When α-elemental boron (R-3m) (+2.4% isotropic strain within the (0001) plane) is calculated with r²SCAN, the lattice parameter a is 5.016 Å, the lattice constant c is 12.48 Å, the ρ is 2.377 g/cc, the mean nearest-neighbour (NN) spacing is 1.733 Å, the shortest B–neighbor distance in the first coordination shell is 1.675 Å and the longest B–neighbour distance in the first coordination sphere is 2.098 Å. Measurements on unstrained B (phase not stated) find a density of 2.34 g/cm³ (at STP). Measurements on unstrained B (α-rhombohedral, R-3m) find a = 4.908, c = 12.567 Å. We ran HSE06 on In2GaAlP4 (Pm) and found that its lattice parameter a is 6.959 Å, its lattice constant b is 4.018 Å, its lattice constant c is 6.978 Å, its ρ is 4.063 g/cc, its mean nearest-neighbour (NN) spacing is 2.412 Å and its angle between the a and c axes of the conventional cell is 109.4 deg.